Computed values

Formula	Symmetry	System	Functional	Remark	Enthalpy of formation [eV atom⁻¹]	expt.
ZnMgBe$_2$Ge$_4$N$_8$	Pm	-	vdW-DF2	doubtful: it includes the strain energy of another functional's geometry	-0.32	-
VSCl	C2/m	-	r2SCAN+D3(BJ)	-	-1.33	-
PtPdTa$_8$	P$\bar{1}$	-	rVV10	doubtful: it includes the strain energy of another functional's geometry	-0.15	-
Zr3Pt2PdZn3	P-62m	-	r2SCAN+SOC	doubtful: it includes the strain energy of another functional's geometry	-0.83	-
Cu$_7$Pd$_5$	C2/m	-	r2SCAN+D3(BJ)	-	-0.10	-
MoLiCsO$_4$	P6$_3$	-	DFT-LDA	doubtful: it includes the strain energy of another functional's geometry	-2.42	-
Zn$_2$Ag$_5$Ba	Immm	-	HSE06 hybrid DFT	doubtful: it includes the strain energy of another functional's geometry	-0.07	-
Zr4Pd2BiSb5	I-42m	-	HSE06 hybrid DFT	doubtful: it includes the strain energy of another functional's geometry	-0.68	-
Zn$_3$AuNi	P2$_1$/m	-	PET-OMat-S (machine-learned potential)	-	-0.17	-
durangite (AlNaAsO$_4$F)	-	-	r2SCAN meta-GGA	-	-2.49	-
AlGa$_3$P$_2$SbAs	P1	-	PET-OMat-S (machine-learned potential)	-	-0.32	-
RbSbO$_2$	C2/c	-	MACE-MPA-0 (machine-learned potential)	-	-1.65	-
MnLi$_3$O$_4$	Pmn2$_1$	-	r2SCAN+rVV10	-	-2.11	-
SnPO3F	P21/c	-	rVV10	-	-2.17	-
CrCs$_4$Se$_4$	I$\bar{4}$2m	-	vdW-DF2	doubtful: it includes the strain energy of another functional's geometry	-1.09	-
Ir$_5$MoTi$_4$	P4/mmm	-	HSE06 hybrid DFT	doubtful: it includes the strain energy of another functional's geometry	-0.84	-
Zn3RuOs2F18	P3	-	SOGGA	-	-1.77	-
PtV$_3$N	C2/m	-	HSE06 hybrid DFT	doubtful: it includes the strain energy of another functional's geometry	-0.83	-
IrFeB	Fdd2	-	MACE-MPA-0 (machine-learned potential)	-	-0.14	-
CdZnMgS$_2$Se	Cc	-	GGA-PBEsol	-	-0.90	-
AlK$_2$F$_6$	P$\bar{3}$m1	-	r2SCAN meta-GGA	-	-3.07	-
V$_2$BaF$_{12}$	P1	-	rVV10	-	-3.11	-
orthorhombic perovskite AlScO$_3$	-	-	SevenNet-0 (machine-learned potential)	-	-3.30	-
YNiIn2	Cmcm	-	PET-OMat-S (machine-learned potential)	-	-0.46	-
Ni$_3$RhSe$_8$	P$\bar{3}$m1	nanosheet, 1-layer	r2SCAN-L	doubtful: it includes the strain energy of another functional's geometry	-0.29	-
ordered Co$_3$Al$_{1.5}$Ga$_{2.5}$	Pm	-	MACE-MPA-0 (machine-learned potential)	-	-0.37	-
NaBTiO$_4$	I$\bar{4}$	-	r2SCAN meta-GGA	-	-2.78	-
Sr$_4$Ba$_4$Si$_3$Ge	P$\bar{4}$3m	-	r2SCAN meta-GGA	-	-0.47	-
MgSr$_5$Ba$_3$	Imm2	-	PET-MAD-S 1.6 (machine-learned potential)	-	0.04	-
Tl$_2$TeCl$_4$I$_2$	I4/m	-	r2SCAN meta-GGA	-	-0.84	-
Cu$_2$Ag	P3$_1$12	-	r2SCAN meta-GGA	-	0.12	-
β-V2O5	P21/m	-	rev-vdW-DF2	-	-2.44	V2O5 (Pmmn): formation enthalpy -1556 kJ/mol (298 K)